First-principles data

At the rev-vdW-DF2//r2SCAN+rVV10 level, the ligand transfer F* + HBr → Br* + HF, which hands Br to a top Si atom (originally bonded to 3 O and 1 F) on amorphous SiO2 with 4.1 F per nm² (1.45 nm² cell) (remark: r2SCAN+rVV10 missed its lab check on barriers; one patch of a glass that a learned potential made; the surface is metastable, as it has a lower form) shows an energy barrier from the adsorbed state of 1.80 eV, an energy of the TS referenced to the separated reactants of 1.53 eV, a reverse activation barrier relative to the adsorbed products of 1.07 eV and a highest overall barrier between any state and a later state, with the desorption step counted of 1.80 eV.